crystal  space group  method  remark  total energy with respect to the P63/mmc structure [meV per atom]
BN  P-6m2, hexagonal  r²SCAN  doubtful: it includes the strain energy of another functional's geometry  -1.83